Formula	Space group	Method	Energy of mixing ΔE_mix (reference states: GaAlTe3 and GaAlSe3, both in space group Cc) [meV atom⁻¹]
triclinic Al2Ga2TeSe5	P1	r2SCAN meta-GGA	14.28